DFT results

crystal; system; functional; remark; result
CHCCC(ads) on Mo(321); -; RPBE//rev-vdW-DF2; the same calculation in rev-vdW-DF2 missed its lab check; formation energy (against CH4(g) and H2(g)) 5.04 eV
N occupying the oxygen site in underdense a-InGaZnO4 (ρ = 4.75 g cm⁻³); at an O site originally bonded to Zn at 1.95 Å, Zn at 2.00 Å, Zn at 2.05 Å, In at 2.06 Å, Fermi level at the conduction band minimum, against ½N2 and ½O2; r²SCAN; "a learned potential made the glass; not checked against measurements, and a related check on crystals missed; a single hole may be bound too weakly; one site in one model"; formation energy (charge 0) 4.73 eV
cyclic CH2CHCHCHCHCH adsorbed on the Ru(10-11) surface; -; r2SCAN+rVV10//rev-vdW-DF2; the same calculation in rev-vdW-DF2 missed its lab check; formation energy (against CH4(g) and H2(g)) 4.31 eV
CCHC(ads) on Rh(111); -; rev-vdW-DF2; this method missed its lab check; formation energy (against CH4(g) and H2(g)) 3.86 eV